Calculated properties

formula, system, theory, remark, result
a-Al₂SiO₅, "reaction Al-O + H2 → Al-H + H-O of one molecule with one Al-O bond, one typical reaction site, bond length 1.87 Å, first shell of the attacked Al: 5 O, of the leaving O: 4 Al at 84°, 123° and 138° to the bond", r²SCAN+rVV10, "barely checked against measurements; a learned potential made the glass; probably about 0.2 eV too low, to judge by coupled cluster on molecules; the search is unsure in glasses with a metal", saddle-point energy (isolated molecule + pristine glass taken as zero) 2.78 eV; activation energy relative to the molecule's lowest-energy state next to the bond 2.55 eV
"Ge(111), with one H on each top Ge atom", "etch step (*Ge)GeI3 + I(g) → *Ge• + GeI4(g) (I• breaking the last Ge-Ge back bond), 1.25 nm² cell", r²SCAN+rVV10, this method missed its lab check on barriers; a barrierless path may exist; other bonds change too; semilocal DFT tends to lower or remove radicals' barriers; without the halogen atom's spin-orbit coupling, energy of the TS referenced to the separated reactants 0.24 eV
"a-Si₂N₂O with coverages of 1.7 nm⁻² for NH₂, 3.4 nm⁻² for OH and 3.4 nm⁻² for NH", "etch step (*O)SiF3 + HCl(g) → *OH + SiClF3(g) (HCl breaking the last Si-O back bond; once the site has reacted with 2 HF; the site also has a dative bond to *NH2), Si with initial-state bonds to F at 1.64, 1.64 and 1.67 Å, to N at 1.75 Å and to O at 1.77 Å, 1.77 Å bond cleaving, in a 1.18 nm² cell", r²SCAN+rVV10, "this method missed its lab check on barriers; a higher saddle may lie on the way; its edge-sharing tetrahedra may be unusually reactive; one patch of a glass that a learned potential made; one site of one small amorphous model; the reference surface relaxed to a lower form; the surface is metastable, as it has a lower form", ΔE‡ measured from the separated reactants 2.25 eV
amorphous Zr2Al2O7, "reaction Al-O + H2 → Al-H + H-O of one molecule with one Al-O bond, at one 1.81 Å bond picked for a low product, with the attacked Al bonded to 5 O, and the leaving O to 2 Al and 1 Zr at angles of 104° and 136° to the bond", r²SCAN+rVV10, "barely checked against measurements; a learned potential made the glass; probably about 0.2 eV too low, to judge by coupled cluster on molecules; the search is unsure in glasses with a metal; the attacked bond doesn't fully break", saddle-point energy (isolated molecule + pristine glass taken as zero) 1.75 eV; activation energy relative to the molecule's lowest-energy state next to the bond 0.82 eV
"OH-terminated SiO₂(101) (α-cristobalite, single silanols, 4.9 OH nm⁻²)", "etch step (*O)SiF2(CH3) + HF(g) + NH3(g) → *OH + NH3(g) + SiF3(CH3)(g) (HF breaking the last Si-O back bond, with NH3 as the proton's relay), cell area 1.63 nm²", HSE06-D3(BJ)//r²SCAN+rVV10, r2SCAN+rVV10 missed its lab check on barriers; a barrierless path may exist; a higher saddle may lie on the way; the saddle covers only a later part of the step, ΔE‡ measured from the separated reactants -0.88 eV
a-Ta₃N₅, "reaction Ta-N + H2 → Ta-H + H-N of one molecule with one Ta-N bond, one typical reaction site, bond length 2.01 Å, first shell of the attacked Ta: 6 N, of the leaving N: 4 Ta at 87°, 94° and 152° to the bond", r²SCAN+rVV10, "barely checked against measurements; a learned potential made the glass; probably about 0.2 eV too low, to judge by coupled cluster on molecules; the search is unsure in glasses with a metal; the attacked bond doesn't fully break", saddle-point energy (isolated molecule + pristine glass taken as zero) 1.92 eV; activation energy relative to the molecule's lowest-energy state next to the bond 1.61 eV
a-HfSiO₄, "reaction Si-O + HBr → Si-Br + H-O of one molecule with one Si-O bond, single typical site: bond length 1.62 Å, Si under attack with 4 O neighbors, departing O with 2 Si neighbors and a bond angle of 138°", r²SCAN on r²SCAN+rVV10 geometries, "barely checked against measurements; a learned potential made the glass; probably about 0.2 eV too low, to judge by coupled cluster on molecules; the search is unsure in glasses with a metal", saddle-point energy (isolated molecule + pristine glass taken as zero) 2.46 eV; activation energy relative to the molecule's lowest-energy state next to the bond 1.88 eV
a-GeSe, "reaction Ge-Ge + CH3OH → Ge-OCH3 + H-Ge of one molecule with one Ge-Ge bond, avg. over 3 typical bond sites", rev-vdW-DF2 on r²SCAN+rVV10 geometries, "barely checked against measurements; a learned potential made the glass; probably about 0.2 eV too low, to judge by coupled cluster on molecules; many such bonds gave no path; at some sites the attacked bond doesn't fully break; at some sites it includes a lasting rearrangement of the glass", saddle-point energy (isolated molecule + pristine glass taken as zero) 2.05 eV
"SiOₓ (amorphous, x = 1.75, cell formula Si₄₀O₇₀)", "reaction Si-O + HBr → Si-Br + H-O of one molecule with one Si-O bond, single typical site: bond length 1.62 Å, Si under attack with 4 O neighbors, departing O with 2 Si neighbors and a bond angle of 127°", r²SCAN on r²SCAN+rVV10 geometries, "barely checked against measurements; the glass is a bond-switching model; probably about 0.2 eV too low, to judge by coupled cluster on molecules; the attacked bond doesn't fully break", saddle-point energy (isolated molecule + pristine glass taken as zero) 1.97 eV; activation energy relative to the molecule's lowest-energy state next to the bond 1.80 eV
a-Y₂O₃, "reaction Y-O + NH3 → Y-NH2 + H-O of one molecule with one Y-O bond, one typical reaction site, bond length 2.44 Å, first shell of the attacked Y: 6 O, of the leaving O: 4 Y at 100°, 106° and 142° to the bond", r²SCAN on r²SCAN+rVV10 geometries, "barely checked against measurements; a learned potential made the glass; other bonds change too; probably about 0.2 eV too low, to judge by coupled cluster on molecules; the search is unsure in glasses with a metal; the attacked bond doesn't fully break; counted from a lower form of the glass", saddle-point energy (isolated molecule + pristine glass taken as zero) 1.74 eV
Ge(001)-(2×1)-Cl surface, "reaction SiH2(g) + Cl* → SiH2Cl* (insertion in a surface bond) at a surface Sn atom next to Ge, 2.56 nm² supercell", RPBE//r²SCAN+rVV10, not checked against measurements; a lower path may exist; a structure isn't fully relaxed, apparent barrier referenced to separated reactants -0.76 eV
amorphous ZnSnO3, "reaction Zn-O + H2O → Zn-OH + H-O of one molecule with one Zn-O bond, at one 1.99 Å bond picked as typical, with the attacked Zn bonded to 4 O, and the leaving O to 4 Zn at angles of 90°, 109° and 113° to the bond", rev-vdW-DF2 on r²SCAN+rVV10 geometries, "barely checked against measurements; a learned potential made the glass; other bonds change too; probably about 0.2 eV too low, to judge by coupled cluster on molecules; the search is unsure in glasses with a metal; the energy may include a settling of the glass", saddle-point energy (isolated molecule + pristine glass taken as zero) 2.02 eV
a-InGaZnO₄, "reaction In-O + H2 → In-H + H-O of one molecule with one In-O bond, for cleavage of one typical In–O bond of length 2.26 Å, In center bound to 6 O, departing O bound to 2 Zn and 2 In, angles at O of 90°, 99° and 132° to the bond", r²SCAN on r²SCAN+rVV10 geometries, "barely checked against measurements; a learned potential made the glass; probably about 0.2 eV too low, to judge by coupled cluster on molecules; the search is unsure in glasses with a metal; reducing the cations instead may be far more favourable", saddle-point energy (isolated molecule + pristine glass taken as zero) 1.72 eV; activation energy relative to the molecule's lowest-energy state next to the bond 0.73 eV
"SiOₓ (amorphous, x = 1.5, cell formula Si₄₄O₆₆)", "reaction Si-O + NH3 → Si-NH2 + H-O of one molecule with one Si-O bond, single typical site: bond length 1.63 Å, Si under attack with 4 O neighbors, departing O with 2 Si neighbors and a bond angle of 156°", PBE0-D3(BJ) on r²SCAN+rVV10 geometries, "barely checked against measurements; the glass is a bond-switching model; probably about 0.2 eV too low, to judge by coupled cluster on molecules", saddle-point energy (isolated molecule + pristine glass taken as zero) 1.69 eV; activation energy relative to the molecule's lowest-energy state next to the bond 2.04 eV
a-Zn₂SiO₄, "reaction Si-O + H2 → Si-H + H-O of one molecule with one Si-O bond, for cleavage of one typical Si–O bond of length 1.6 Å, Si center bound to 4 O, departing O bound to 1 Si and 2 Zn, angles at O of 96° and 149° to the bond", PBE0-D3(BJ) on r²SCAN+rVV10 geometries, "barely checked against measurements; a learned potential made the glass; other bonds change too; probably about 0.2 eV too low, to judge by coupled cluster on molecules; the search is unsure in glasses with a metal; reducing the cations instead may be far more favourable; the attacked bond doesn't fully break", saddle-point energy (isolated molecule + pristine glass taken as zero) 1.69 eV; activation energy relative to the molecule's lowest-energy state next to the bond 1.61 eV
"α-Al₂O₃(0001), hydroxylated, 15.3 bridging OH groups/nm²", "reaction O-H* + Mn(EtCp)2 → O-Mn(EtCp)* + EtCpH (first ligand exchange), 1.37 nm² supercell", r²SCAN+rVV10, this method missed its lab check on barriers; crowded by its periodic images; the gas's spin state is unsure, apparent barrier referenced to separated reactants -0.51 eV
a-Al₃O₃N, "reaction Al-O + HBr → Al-Br + H-O of one molecule with one Al-O bond, for one typical Al–O bond of length 1.76 Å, Al bound to 2 O and 2 N, departing O bound to 3 Al, Al–O–Al angles of 93° and 137° to this bond", PBE0-D3(BJ) on r²SCAN+rVV10 geometries, "barely checked against measurements; a learned potential made the glass; other bonds change too; probably about 0.2 eV too low, to judge by coupled cluster on molecules; the search is unsure in glasses with a metal; the attacked bond doesn't fully break", saddle-point energy (isolated molecule + pristine glass taken as zero) 4.29 eV; activation energy relative to the molecule's lowest-energy state next to the bond 0.20 eV
a-La₂Si₂O₇, "reaction La-O + NH3 → La-NH2 + H-O of one molecule with one La-O bond, lowest value found among bonds of this type", rev-vdW-DF2 on r²SCAN+rVV10 geometries, "barely checked against measurements; a learned potential made the glass; probably about 0.2 eV too low, to judge by coupled cluster on molecules; the search is unsure in glasses with a metal; the attacked bond doesn't fully break", saddle-point energy (isolated molecule + pristine glass taken as zero) 0.04 eV
BPSG with an atomic ratio B:P:Si = 3:2:14 (modeled as Si₂₈B₆P₄O₇₅), "reaction Si-O + H2S → Si-SH + H-O of one molecule with one Si-O bond, for one reaction site picked to give a low-energy transition state, where O joining 1 P and 1 Si at 123° is displaced from Si bonded to 4 O, breaking a 1.66 Å bond", PBE0-D3(BJ) on r²SCAN+rVV10 geometries, "barely checked against measurements; the glass is a bond-switching model; other bonds change too; probably about 0.2 eV too low, to judge by coupled cluster on molecules; includes a lasting rearrangement of the glass", saddle-point energy (isolated molecule + pristine glass taken as zero) 0.99 eV
a-LaAlO₃, "reaction Al-O + NH3 → Al-NH2 + H-O of one molecule with one Al-O bond, one representative bond, r = 1.81 Å, attacked atom Al (neighbors O ×4), leaving atom O (neighbors Al ×2, La ×2, angles to the bond 94°/97°/158°)", r²SCAN on r²SCAN+rVV10 geometries, "barely checked against measurements; a learned potential made the glass; other bonds change too; probably about 0.2 eV too low, to judge by coupled cluster on molecules; the search is unsure in glasses with a metal; the attacked bond doesn't fully break", saddle-point energy (isolated molecule + pristine glass taken as zero) 2.41 eV
amorphous Si₄₀O₄₀N₁₈C₁₀H₁₄ cell representing SiOCN with 11 at.% H, "reaction Si-C + HBr → Si-Br + H-C of one molecule with one Si-C bond, one typical scissile bond of 1.88 Å, first coordination shell of the attacked Si: 2 O, 1 N, 1 C, of the leaving C: 2 H, 2 Si at 106°, 106° and 129° from the bond", r²SCAN+rVV10, "barely checked against measurements; the glass is a bond-switching model; probably about 0.2 eV too low, to judge by coupled cluster on molecules", saddle-point energy (isolated molecule + pristine glass taken as zero) 1.61 eV; activation energy relative to the molecule's lowest-energy state next to the bond 2.16 eV
mono-H-terminated Si(100)-(2×1) (one H bonded to each dimer atom), "etch step (*Si)SiCl3 + Cl(g) → *Si• + SiCl4(g) (Cl• breaking the last Si-Si back bond; once the site has reacted with 2 HCl), 1.18 nm² supercell", r²SCAN+rVV10, this method missed its lab check on barriers; a barrierless path may exist; semilocal DFT tends to lower or remove radicals' barriers; the path was followed in a higher electronic state; without the halogen atom's spin-orbit coupling, energy of the TS referenced to the separated reactants -0.05 eV
porous organosilicate glass (SiCOH) with a CH3:Si ratio of 2:3 (Si₂₇C₁₈O₄₅H₅₄ model), "reaction Si-CH3 + H2S → Si-SH + CH4 of one molecule with one Si-CH3 bond, one bond chosen as representative, 1.84 Å long, coordination 3 O + 1 C at the attacked Si and 3 H + 1 Si at the leaving C, angles to the bond at that C 110°, 111°, 111°", r²SCAN+rVV10, "barely checked against measurements; the glass is a bond-switching model; probably about 0.2 eV too low, to judge by coupled cluster on molecules", saddle-point energy (isolated molecule + pristine glass taken as zero) 2.20 eV; activation energy relative to the molecule's lowest-energy state next to the bond 2.56 eV